Calculated properties

At the r2SCAN+rVV10 level, KPbCuCl6 [C2, no. 5] shows an electron effective mass m* of 13.00 m_0.